crystal	symmetry	case	functional	remark	ionization potential (IP) [eV]
Hf3S2Se3Te	Cm, no. 8	nanosheet, number of layers: 1	rVV10	-	5.2
KHS	Pmc21	(110) surface, 4.1 Å film	GGA-PBEsol	-	4.3
manganese tin telluride MnSn4Te5	I4, no. 79	(110) facet, 20.7 Å thick layer	HSE06	not the ground state	4.4
barium bismuth oxide Ba5Bi2O2	C2/m, no. 12	(010) facet, 5.5 Å thick layer	HSE06	-	2.1
BeZnS2	-	(010) film, about 7 Å thick ({110} on the underlying cubic axes), with Te for the outermost S	vdW-DF3-opt2	-	5.3
CsYHgSe3	Cmcm	(110) surface, 4.1 Å film	HSE06	-	5.4
barium iridium oxide Ba3IrO6	C2/m, no. 12	(010) facet, 12.0 Å thick layer	HSE06	not the ground state	4.8
magnesium cadmium zinc selenide MgCdZnSe3	Imm2, no. 44	(010) facet, 6.2 Å thick layer	PBEsol+D3(BJ)	-	5.7